Calculated properties

| Compound | System | Theory | Remark | E_a from the adsorbed reactant [eV] |
|---|---|---|---|---|
| fragmentation of adsorbed CH3CCHC(CH3)O into CH3CCH and CH3CO adspecies on Si-terminated CoSi2(111) | - | RPBE//rev-vdW-DF2 | - | 0.67 |
| reaction Al(hfac)* → Al* + hfac* on Rh(111) | hfac: hexafluoroacetylacetonate | r²SCAN+rVV10//rev-vdW-DF2 | the same calculation in rev-vdW-DF2 missed its lab check; the slab's lower magnetic state isn't used | 1.60 |
| the reaction MoO2(acac)* → MoO2* + acac* on Mo(110) | acac: acetylacetonate | rev-vdW-DF2 | this method missed its lab check; the barrier may be too low, as DFT didn't follow the whole path; an earlier saddle may be higher | 0.80 |
| the reaction TaNBr2* → TaBr2* + N* on N-terminated ε-TaN(10-11) | - | optB88-vdW//rev-vdW-DF2 | the same calculation in rev-vdW-DF2 missed its lab check; the saddle has no imaginary mode on a rigid slab | 1.61 |